At the r2SCAN meta-GGA level, NbMoSi4 (P6222) shows a magnetic moment of 0.0 μB per atom.
At the r2SCAN+U level, FeLiO₃ (#70) shows a formation energy of -1.4 eV per atom.